First-principles data

Crystal, Space group, System, Functional, me* [m0]
monoclinic Mg2Cd4Se2S3Te, No. 8, shear strain of +3.6% between the [100] and [010] directions, DFT-r2SCAN, 0.16